silica (Cc, #9); PBE; shortest distance from Si to another atom: 1.617 Å